[r2SCAN+rVV10] tetragonal Ta₅VSn₂ intermetallic in P-4m2, Mn on the vanadium site (Mn_V), 1 in 4: DOS within ~0.4 eV of EF = 0.859 states/eV per atom, near-EF spin polarization = -17.40 %, net spin magnetization integrated over the cell = 4.368 μ_B, largest local spin magnetic moment μ_spin = 3.332 μ_B
[HSE06 hybrid DFT] tetragonal barium magnesium silver silicide BaMg₂AgSi in I4mm: calculated energy gap = 0.00 eV
[HSE12s] tetragonal VCr₈ intermetallic in I4/mmm, (110) surface plane, 12.0 Å film (remark: doubtful: it includes the strain energy of another functional's geometry): E_surf = 3.94 J/m²
[rVV10+SOC] UReB4 in Cmmm, (010) surface, 4.6 Å film: DOS within ~0.2 eV of EF = 0.986 states/eV per atom
[DFT (PBEsol)] hexagonal Ca₉Te₂SeC₉ in P-62m: Poisson's ratio (Voigt–Reuss–Hill average) = 0.308, aggregate compressional wave velocity VP = 5.366 km s⁻¹, isotropic aggregate VS = 2.824 km s⁻¹, θD from the mean sound velocity = 349.4 K
[r2SCAN meta-GGA] VMo2 in C2/m, (001) surface, 17.4 Å film: DOS within ~0.2 eV of EF = 0.640 states/eV per atom
[M08-HX] tetragonal perovskite strontium hafnium oxide, Cd on the Sr site (CdSr), 1 in 8: calculated max. energy gap near EF = 8.096 eV [observed: undoped SrHfO3 (cubic perovskite, Pm-3m): band gap = 6.1 eV]
[DFT-LDA] cubic ZrScAl₆ intermetallic in Fm-3m: DOS within ~0.4 eV of EF = 0.345 states/eV per atom
[r2SCAN meta-GGA] hexagonal PdAg intermetallic in P-6m2, (11-20) surface plane, 8.4 Å film: average nearest-neighbor distance ⟨dNN⟩ = 2.729 angstrom, film thickness (nucleus to nucleus) = 7.073 angstrom, minimum nearest-neighbour distance = 2.658 angstrom
[MEAM (force field)] monoclinic Mn₅Co₂ intermetallic in C2/c: minimum optical phonon frequency ω_min at the Γ point (imaginary modes negative) = 105.7 cm-1
[rVV10] monoclinic PbGe₂Br₆ in C2/m, nanosheet, 3 layers: electron affinity = 4.55 eV
[SG4] PdPt2Sb2 in R-3m, (10-11) surface, 10.3 Å film (remark: doubtful): DOS within ~0.2 eV of EF = 0.410 states/eV per atom